{"compound": "intermetallic ZrRhCoAl", "space_group": "F4̄3m, no. 216", "method": "DFT-r2SCAN", "remark": "not the ground state; without LO-TO splitting", "highest-frequency Γ mode without LO–TO splitting [cm⁻¹]": 283}
{"compound": "KNO₂", "space_group": "C2, no. 5", "method": "DFT-PBEsol", "total (electronic + ionic) dielectric constant": 5.3, "experiment": "KNO2 (phase not stated): static permittivity 25 (305 K)"}